NiPt3B (R-3m)
functional: r2SCAN meta-GGA
avg. Bader charge (Ni): 0.50 e
avg. Bader charge (Pt): -0.34 e
avg. Bader charge (B): 0.53 e

Zn5Ga2 (I4/mmm)
functional: r2SCAN meta-GGA
mass per unit volume: 7.27 g/cm³

Y4N3S (P63/mmc)
functional: r2SCAN meta-GGA
avg. Bader charge (Y): 1.87 e
avg. Bader charge (N): -2.01 e
avg. Bader charge (S): -1.46 e

Y2Ni2Al (C2/c)
functional: r2SCAN meta-GGA
C11: 146 GPa
C12: 69.5 GPa
C13: 69.4 GPa
C22: 134 GPa
C23: 75.1 GPa
C33: 143 GPa